When the ligand transfer F* + Ti(NMe2)4 → NMe2* + TiF(NMe2)3, which hands NMe2 to a top Hf atom (originally bonded to 6 F) on HfF4 (100) (1.52 nm² cell) is calculated with rev-vdW-DF2//r²SCAN+rVV10 (remark: not checked against measurements), the E_ads before reaction (negative = bound) is -1.55 eV, the ΔE (separated reactants → separated products) is -0.48 eV, the ΔE_rxn (separated reactants → adsorbed products, before desorption) is -1.54 eV and the E_des of the gaseous product is 1.06 eV.

We ran HSE06-D3(BJ)//r²SCAN+rVV10 on the etch step Cl2(g) → Cl (on 1 Hf and 1 O) + Cl (on 1 Hf), with the surface's Hf-O parted (Cl2 breaking its Cl-Cl bond) on bare monoclinic HfO2(-111) (1.31 nm² cell) (remark: not checked against measurements) and found that its E_ads before reaction (negative = bound) is -0.66 eV and its E(product) − E(separated reactants) is -0.99 eV.

When the reaction O-VCl3* + H2O → O-VCl2(OH)* + HCl (co-reactant's ligand exchange; following O-H* + VCl4 → O-VCl3* + HCl; the grafted V is bonded to one O and one OH of the surface) on α-cristobalite SiO2(101) with 4.9 single silanols per nm² (1.63 nm² cell) is calculated with rev-vdW-DF2//r²SCAN+rVV10 (remark: not checked against measurements), the E_ads before reaction (negative = bound) is -0.96 eV, the energy of the separated products relative to the separated reactants is 0.04 eV, the E_rxn at the most stable site found (separated products vs. separated reactants) is -0.04 eV, the ΔE_rxn from the separated reactants to the adsorbed products, prior to desorption is -0.41 eV and the product desorption energy is 0.46 eV.

When the reaction B-N-H* + Ti(NMe2)4 → B-N-Ti(NMe2)3* + HNMe2 (next cycle's ligand exchange; following N-H* + BCl3 → N-BCl2* + HCl and then N-BCl2* + NH3 → N-BCl(NH2)* + HCl and then N-BCl(NH2)* + NH3 → N-B(NH2)2* + HCl; the grafted B is bonded to one NH of the surface) on β-Si3N4(0001) slab with 6.0 NH2 and 6.0 NH surface sites per nm² (1.50 nm² cell) is calculated with rev-vdW-DF2//r²SCAN+rVV10 (remark: not checked against measurements), the adsorption energy E_ads of the reactant (negative = exothermic) is -0.65 eV, the reaction energy with reactants and products at infinite separation is -0.39 eV, the energy of the adsorbed products relative to the separated reactants, prior to desorption is -0.82 eV and the gaseous product desorption energy is 0.42 eV.

When the etch step (*Si)GeCl3 + H(g) → *Si• + GeHCl3(g) (H• breaking the last Ge-Si back bond, from the Ge side; once the site has reacted with 2 Cl2) on Cl-terminated Si0.5Ge0.5(100)-(2×1) with one Cl per dimer atom (at a site with one Ge that starts bonded to Cl at 2.18, Cl at 2.18, Cl at 2.20, Cl at 2.77 and Si at 2.53 Å, whose 2.53 Å bond breaks, 1.22 nm² cell) is calculated with r²SCAN+rVV10 (remark: not checked against measurements; includes the strain of a crowded layer; one random arrangement of the alloy), the adsorption energy E_ads before reaction (negative = exothermic) is -0.04 eV and the reaction energy E_rxn (separated reactants to separated products, best of the sites sampled) is -3.26 eV.

When the ligand transfer F* + Si(CH3)4 → CH3* + SiF(CH3)3, which hands CH3 to a top Y atom (originally bonded to 8 F) on YF3 (010) (1.66 nm² cell) is calculated with HSE06-D3(BJ)//r²SCAN+rVV10 (remark: not checked against measurements), the E_ads before reaction (negative = bound) is -0.48 eV, the ΔE (separated reactants → separated products) is 1.25 eV, the ΔE_rxn (separated reactants → adsorbed products, before desorption) is 0.50 eV and the E_des of the gaseous product is 0.75 eV.

We ran rev-vdW-DF2//r²SCAN+rVV10 on the reaction PH3(g) → PH2* + H* (dissociative adsorption) at two neighbouring top atoms (bare C and bare C) on 4H-SiC (000-1) surface with the remaining sites H-covered (0.98 nm² cell) (remark: not checked against measurements) and found that its E_ads before reaction (negative = bound) is -1.71 eV and its energy of the product relative to the separated reactants is -4.00 eV.

We ran ωB97M-V//r²SCAN+rVV10 on the reaction O-AlMe(OiPr)* + O3 → O-Al(OiPr)(CH2-OOOH)* (oxidant's insertion; following O-H* + AlMe2(OiPr) → O-AlMe(OiPr)* + CH4; the grafted Al is bonded to one O and one OH of the surface) on hydroxylated α-Al2O3(0001), with 15.3 bridging OH per nm² (1.37 nm² cell) (remark: not checked against measurements; an electron probably moves on adsorption; its electronic state is in doubt; the surface has already gained unpaired spins) and found that its E_ads before reaction (negative = bound) is -0.99 eV.

When the etch step (*Ge)2(*GeH)Ge(OH) + H2O(g) → (*Ge)2Ge(OH)2 + *GeH2 (H2O breaking the Ge-Ge dimer bond) on Ge(100)-(2×1), with one OH and one H on each dimer, and every OH on the same side of the row (at the Ge that starts bonded to O at 1.80, Ge at 2.44, Ge at 2.45 and Ge at 2.51 Å, whose 2.51 Å bond breaks, 1.28 nm² cell) is calculated with RPBE//r²SCAN+rVV10 (remark: not checked against measurements), the adsorption energy E_ads before reaction (negative = exothermic) is -0.30 eV and the E(product) − E(separated reactants) is 0.41 eV.

We ran HSE06-D3(BJ)//r²SCAN+rVV10 on the reaction GaCl(g) + H* → GaHCl* (insertion in a surface bond) at a surface N atom on H-passivated GaN(000-1) (H on three top atoms in four, 1.05 nm² cell) (remark: not checked against measurements) and found that its E_ads before reaction (negative = bound) is -1.68 eV and its energy of the product relative to the separated reactants is -1.06 eV.

When the reaction GaCl3(g) → GaCl2* + Cl* (dissociative adsorption; GaCl2 goes to the As atom and Cl to the Ga atom) at two bonded surface atoms (bare Ga and bare As) on clean (110) face of GaAs (1.35 nm² cell) is calculated with ωB97M-V//r²SCAN+rVV10 (remark: not checked against measurements), the E_ads before reaction (negative = bound) is -2.27 eV and the energy of the product relative to the separated reactants is -1.82 eV.

When the reaction NH3 → NH2* + H* (dissociative adsorption) on W(110), with half a layer of O in threefold hollows (2×1) (1.13 nm² cell) is calculated with r²SCAN+rVV10 (remark: not checked against measurements), the E_ads before reaction (negative = bound) is -1.19 eV and the energy of the product relative to the separated reactants is -1.72 eV.

We ran HSE06-D3(BJ)//r²SCAN+rVV10 on the reaction O-H* + InMe3 → O-InMe2* + CH4 (first ligand exchange) on hydroxylated monoclinic ZrO2(-111) with 2.3 terminal OH, 2.3 bridging OH and 2.3 H2O per nm² (1.33 nm² cell) (remark: not checked against measurements; other bonds change too) and found that its E_ads before reaction (negative = bound) is -1.17 eV.

When the etch step CCl4(g) → CCl3 (on 1 Ir) + Cl (on 1 Ir), where the CCl3 is held only through its Cl, with no bond from its C to the surface (CCl4 breaking its C-Cl bond) on bare IrO2(110) (1.20 nm² cell) is calculated with r²SCAN+rVV10 (remark: not checked against measurements), the E_ads before reaction (negative = bound) is -1.96 eV.

We ran HSE06-D3(BJ)//r²SCAN+rVV10 on the ligand transfer F* + SiH2Cl2 → Cl* + SiH2FCl, which hands Cl to a top Ga atom (originally bonded to 3 F and 2 O) on fluorinated β-Ga2O3(010) with 11.6 F/nm² (1.37 nm² cell) (remark: not checked against measurements; the surface is metastable, as it has a lower form) and found that its E_ads before reaction (negative = bound) is -0.80 eV and its ΔE_rxn (separated reactants → adsorbed products, before desorption) is -0.94 eV.

We ran RPBE//r²SCAN+rVV10 on the reaction N-AlMeCl* + NH2 → N-AlMe(NH2)* + Cl (ligand's substitution by a radical; following N-H* + AlMe2Cl → N-AlMeCl* + CH4; the grafted Al is bonded to one N and one NH2 of the surface) on AlN(10-10) slab whose top Al atoms each carry one NH2 and whose top N atoms each carry one H (0.93 nm² cell) (remark: not checked against measurements; no other adsorption site was searched) and found that its adsorption energy E_ads of the reactant (negative = exothermic) is -0.01 eV.

When the reaction GeH3SiH3(g) → GeH2SiH3* + H* (dissociative adsorption) at the two atoms of one dimer (bare Si and bare Si) on otherwise H-covered Si(001)-2×1 (2.36 nm² cell) is calculated with RPBE//r²SCAN+rVV10 (remark: not checked against measurements), the adsorption energy E_ads of the reactant (negative = exothermic) is 0.08 eV and the energy of reaction from isolated reactants to product is -1.78 eV.

When the ligand transfer F* + Hacac → acac* + HF, which hands acac to a top Sr atom (originally bonded to 7 F) on SrF2(111) (1.29 nm² cell) is calculated with rev-vdW-DF2//r²SCAN+rVV10 (remark: not checked against measurements), the E_ads before reaction (negative = bound) is -0.72 eV, the ΔE (separated reactants → separated products) is 0.53 eV, the ΔE_rxn (separated reactants → adsorbed products, before desorption) is 0.12 eV and the E_des of the gaseous product is 0.41 eV.

When the reaction CoCp2 → Co(C5H5)* + C5H5* (dissociative adsorption) on Co(0001) surface, no adsorbates or surface termination groups (0.84 nm² cell) is calculated with RPBE//r²SCAN+rVV10 (remark: not checked against measurements), the E_ads before reaction (negative = bound) is 0.77 eV, the energy of the product relative to the separated reactants is -0.28 eV and the E(product, best site found) − E(separated reactants) is -0.66 eV.

We ran r²SCAN+rVV10 on the etch step HCl(g) → Cl (on 1 Zn) + H (on 1 S), with the surface's Zn-S parted (HCl splitting its H-Cl bond, starting over Zn and S) on bare zinc-blende ZnS(110) (1.22 nm² cell) (remark: not checked against measurements) and found that its adsorption energy E_ads before reaction (negative = exothermic) is -0.60 eV, its E(product) − E(separated reactants) is -0.23 eV and its energy of the same dissociation from the separated reactants to its lowest product found, which may be bonded otherwise than in the equation is -0.53 eV.

We ran rev-vdW-DF2//r²SCAN+rVV10 on the etch step CHF3(g) → CF2 (near the surface, with no covalent bond to it) + F (on 1 C) + H (on 1 C) (CHF3 breaking its C-F bond) on adsorbate-free diamond(100)-(2×1) with symmetric dimers (1.01 nm² cell) (remark: not checked against measurements; its electronic state is in doubt; r2SCAN+rVV10's magnetism here may be an artefact) and found that its adsorption energy E_ads before reaction (negative = exothermic) is -0.22 eV and its E(product) − E(separated reactants) is -0.63 eV.

We ran ωB97M-V//r²SCAN+rVV10 on the ligand transfer O* + SiF4 → O-SiF3* + F*, which hands F to a top Sn atom (originally bonded to 5 O) on bare rutile SnO2(110) (1.29 nm² cell) (remark: not checked against measurements; sensitive to the slab's thickness) and found that its E_ads before reaction (negative = bound) is -1.00 eV, its E(product) − E(separated reactants) is -1.94 eV and its best-site reaction energy, ΔE_r, with the separated reactants as the zero of energy is -2.02 eV.

We ran HSE06-D3(BJ)//r²SCAN+rVV10 on the etch step (*N)(*O)2Si(NH2) + HF(g) → (*O)2SiF(NH2) + *NH (HF breaking the Si-N back bond, with a neighbouring group of the surface as the proton's relay) on a-Si2N2O (1.7 NH2 nm⁻², 3.4 OH nm⁻², 3.4 NH nm⁻²) (at the Si that starts bonded to O at 1.63, O at 1.64, N at 1.71 and N at 1.72 Å, whose 1.72 Å bond breaks, 1.18 nm² cell) (remark: not checked against measurements; one patch of a glass that a learned potential made; one site of one small amorphous model; the surface is metastable, as it has a lower form) and found that its adsorption energy E_ads before reaction (negative = exothermic) is -0.92 eV and its E(product) − E(separated reactants) at the best site found is -0.52 eV.

When the reaction H2O(g) → OH* + H* (dissociative adsorption; OH goes to the In atom and H to the P atom) at two bonded surface atoms (bare In and bare P) on InP (111)A (clean, 2x2 reconstruction) (1.80 nm² cell) is calculated with rev-vdW-DF2//r²SCAN+rVV10 (remark: not checked against measurements), the E_ads before reaction (negative = bound) is -0.42 eV and the energy of the product relative to the separated reactants is -0.16 eV.